Calculated properties

formula	functional	result
1T-ZrSe2 (monolayer, free-standing), defect: F adatom	r2SCAN+rVV10	ground-state charge for electron chemical potential at midgap -1 e
interstitial Co inside the layer in free-standing monolayer 2H-MoSe2	rev-vdW-DF2	ground-state charge for electron chemical potential at midgap 0.00 e
Ta on W's site in free-standing monolayer 2H-WS2	r2SCAN+rVV10	ground-state charge for electron chemical potential at midgap -1 e
free-standing InSe monolayer with an N adatom	rev-vdW-DF2	ground-state charge for electron chemical potential at midgap 0.00 e
single Au atom adsorbed on a free-standing 2H-MoS2 monolayer at +2% biaxial strain	dielectric-dependent range-separated hybrid r2SCAN	ground-state charge for electron chemical potential at midgap 0.00 e; maximum stable charge state 1 e; most negative thermodynamically stable charge 0.00 e
F adatom adsorbed above the outer Se atomic plane of free-standing monolayer Janus 2H-MoSSe	r2SCAN+rVV10	ground-state charge for electron chemical potential at midgap -1 e
V_Se in free-standing monolayer 2H-WSe2	rev-vdW-DF2	ground-state charge for electron chemical potential at midgap 0.00 e
Ni_Pt in free-standing monolayer 1T-PtSe2	HSE06	ground-state charge for electron chemical potential at midgap 0.00 e; maximum stable charge state 0.00 e; most negative thermodynamically stable charge -1 e